Simulation summary

## H/Si(110) (H-capped everywhere but the reacting site), band of the scissor of SbH2 bonded to Si (one mode per cell) at the reacting site after the step SbH3(g) → SbH2* + H* (at two bonded surface atoms (bare Si and bare Si)), 1.3 nm² per periodic cell
rev-vdW-DF2 results
remark: not checked against measurements; the product may have lower forms
infrared intensity (per cell, field normal to the surface): 4.0 km/mol

## SiO2(101) (α-cristobalite, 4.9 single silanols/nm²), band of the antisymmetric C-H stretch of CH3 bonded to N (the 3rd highest in wavenumber of 3 such; 2 modes per cell) at the reacting site after the step O-H* + Mo(NtBu)2(NMe2)2 → O-Mo(NtBu)2(NMe2)* + HNMe2, 1.6 nm² per periodic cell
r2SCAN+rVV10 results
remark: not checked against measurements; the product may have lower forms
infrared intensity (per cell, field normal to the surface): 17 km/mol